Simulation summary

tetragonal CoLaPH (P4/nmm, tetragonal) by r²SCAN (remark: the magnetic order is undecided) -> maximum local magnetic moment 0.72 μ_B, net magnetization 0.12 T, abs((N_↑ − N_↓)/(N_↑ + N_↓)) at EF 5 %, energy of the lowest non-ferromagnetic order relative to the ferromagnetic state 1 meV per magnetic atom